AlBN2, 2D form | GGA-PBEsol | CBM depth below vacuum 1.97 eV